DFT-r2SCAN run on Co (space group Fm-3m), C-H pair (interstitial C and interstitial H), 108-site supercell, 4.31 Å apart, sharing no host neighbours, C beside 6 Co, H beside 6 Co finished: relaxation volume change ΔV_rel on pairing = 0.0 Å3, maximum host-atom displacement = 0.11 Å, q_Bader(C) = -0.96 e, minimum C-Co distance = 1.86 Å, q_Bader(H) = -0.33 e, minimum H-Co distance = 1.79 Å